First-principles data

3C-SiC (space group F-43m), Y on Si's site, charge -1, no free-carrier scattering, 1e20 defects/cm³ by HSE06 (partly with r2SCAN force constants) + T-matrix and Boltzmann transport (remark: the same calculation in r2SCAN missed its lab check on dopants that give free carriers; the defect's scattering is probably a little low; may not be converged in the phonon mesh; from a small supercell, whose images affect the defect strongly) → lattice thermal conductivity κL at 200 K 263 W m-1 K-1, lattice thermal conductivity κL at 400 K 167 W m-1 K-1, lattice thermal conductivity κL at 600 K 123 W m-1 K-1